Calculated properties

nitrogen segregated at the Cu(111)∥Al-terminated wz-AlN(0001) coincidence interface, 0.72 nm² of interface per solute atom, surface cell ratio 13:9, relative rotation 13.9°, residual AlN strain -2.2% / -2.2% / RPBE (remark: the same calculation in r2SCAN missed its lab check; an idealized interface, with no sites tried inside the AlN; the conductor would break within itself first; includes a transfer of charge that parted faces wouldn't have) / Rice-Wang strengthening energy per solute atom (positive = strengthening, negative = embrittling), solute remaining on the AlN surface: -2.33 eV
Sn at the Σ3 (111)[1-10] symmetric tilt grain boundary in bcc W, one solute atom per 0.70 nm² / DFT (PBEsol) (remark: only its sign in r2SCAN was checked against measurements) / Rice-Wang strengthening energy per solute atom (positive = strengthening, negative = embrittling), solute left at its as-cleaved site: -1.86 eV
titanium substituting for aluminum at the coincidence interface of Al$_{3}$Sc(111) with N-terminated wurtzite-type AlN(000$\bar{1}$), 1.16 nm² of interface per solute atom, surface cell ratio 4:13, relative rotation 13.9°, residual AlN strain 3.2% / 3.2% / DFT (PBEsol) (remark: the same calculation in r2SCAN missed its lab check; an idealized interface, with no sites tried inside the AlN; the conductor would break within itself first; the fracture surfaces are metastable) / Rice-Wang strengthening energy per solute atom (positive = strengthening, negative = embrittling), solute remaining on the Al$_{3}$Sc surface: 0.59 eV
argon at the Σ11 (332)[1$\bar{1}$0] symmetric tilt boundary of body-centered cubic Mo, 1 solute atom per 0.93 nm² / RPBE (remark: only its sign in r2SCAN was checked against measurements) / Rice-Wang strengthening energy per solute atom (positive = strengthening, negative = embrittling), solute left at its as-cleaved site: -5.64 eV